DFT results

Within DFT-LDA, MoOBr2I2 in C2/m (+1.5% biaxial strain in the (001) plane, other dimensions held) is found to have a density of states within about 0.2 eV of the Fermi level of 0.250 states/eV per atom, an energy relative to the unstrained cell of 5.585 meV/atom and a mean in-plane stress, positive in tension of 2.242 GPa. Within MACE-MPA-0 (machine-learned potential), BaHOI in P6_3mc, No. 186 is found to have a bulk modulus of 24 GPa.